First-principles data

* a-CaMgSi₂O₆, reaction Mg-O + HF → Mg-F + H-O of one molecule with one Mg-O bond, at one 1.91 Å bond picked for a low product, with the attacked Mg bonded to 5 O, and the leaving O to 1 Si, 1 Mg and 1 Ca at angles of 98° and 123° to the bond, before the molecule comes: r2SCAN+rVV10 (remark: a learned potential made the glass) attacked-Mg Bader charge 1.68 e, Bader effective charge of the departing O atom -1.62 e
* a-MgSiO₃, reaction Mg-O + H2 → Mg-H + H-O of one molecule with one Mg-O bond, at one 1.99 Å bond picked as typical, with the attacked Mg bonded to 5 O, and the leaving O to 1 Si and 2 Mg at angles of 121° and 145° to the bond, before the molecule comes: r2SCAN+rVV10 (remark: a learned potential made the glass) attacked-Mg Bader charge 1.71 e, Bader effective charge of the departing O atom -1.63 e